Computed values

| Compound | Symmetry | Case | Theory | Remark | Result |
|---|---|---|---|---|---|
| triclinic CdCs2GeSO3 | P1 | - | r2SCAN | doubtful | hole conductivity effective mass (directional harmonic mean) 2.706 m_e |
| tetragonal Ga4Al2FeY2 | I4/mmm | - | LDA | - | calculated energy band gap 0.00 eV |
| tetragonal Sn3Ag12Mg | P4/mmm | neutral silver vacancy (V_Ag) (site 1 of 5), supercell size: 32 atoms | revTPSS | - | electronic density of states near the Fermi level (within about 0.4 eV) 0.329 states/eV per atom |
| monoclinic BeRbCl3 | C2/m | - | evGW0@r2SCAN | - | calculated largest spacing between adjacent energy levels near the Fermi level 8.690 eV; calculated E_gap (HOMO-LUMO) 8.690 eV |
| monoclinic ZnHg3Se2Te2 | Pm | sulfur substitutional on tellurium (S_Te) (next to 4 Hg), 1/8 substitution | LDA | doubtful: it includes the strain energy of another functional's geometry | substitutional energy -0.58 eV |
| monoclinic Ta2FeO6 | C2/m | - | PBEsol+DMFT | - | maximum long-time d-shell magnetic moment in the paramagnetic phase 3.862 μB; largest instantaneous d-electron local moment 3.883 μB |
| (001) α-Mg2C3 surface | - | 3.7 Å thick film | HISS | doubtful: it includes the strain energy of another functional's geometry | surface energy 1.01 J/m² |
| Cu2InAlO4 | P2/m | Cl substituting for O (next to 1 Al, 1 Cu and 2 In), 1 in 16 | r2SCAN | - | unit cell dimension a 5.535 Å; b-axis length 3.071 Å; cell parameter along the c axis 6.090 Å; mean dopant–neighbour distance over the 4 closest atoms 2.573 Å; relative change in mean atomic volume 3.249 % |
| monoclinic HgRhIr2La2 | C2/m | - | PBEsol | - | formation energy -0.51 eV per atom |
| rhombohedral La8SbP3Te4 | R-3m | neutral tellurium vacancy (V_Te) (site 1 of 2), supercell size: 32 atoms | r2SCAN | - | mean radial shift ⟨Δr⟩ of the defect's first neighbours (negative if inward) -0.083 Å; maximum displacement of a host atom from its unrelaxed position 0.120 Å |
| tetragonal PdRh4Ti5 | P4/mmm | magnesium substitutional on titanium (Mg_Ti) (site 1 of 3), 1/20 substitution | PBEsol | - | electronic density of states near the Fermi level (within about 0.4 eV) 1.111 states/eV per atom |
| tetragonal BiHf4Sc4As3 | I4mm | - | r2SCAN | - | electronic density of states near the Fermi level (within about 0.4 eV) 0.714 states/eV per atom; alloy formation enthalpy from the P4/nmm parent compounds ScHfBi and ScHfAs 33.50 meV atom⁻¹ |